Computed values

Compound  Space group  System  Method  Remark  d$_{NN}$(Rh–O) at q = +4 [Å]  Δr(Rh) from the lattice site, q = +4 [Å]  d$_{NN}$(Rh–O) at q = +1 [Å]  Δr(Rh) from the lattice site, q = +1 [Å]  d$_{NN}$(Rh–O) at q = 0 [Å]  Δr(Rh) from the lattice site, q = 0 [Å]
rhombohedral LiNbO$_{3}$  R3c, no. 161  Rh$_{\mathrm{Nb}}$ defect  HSE06 hybrid DFT  this charge state isn't settled  1.79  0.62  1.82  0.09  1.79  0.12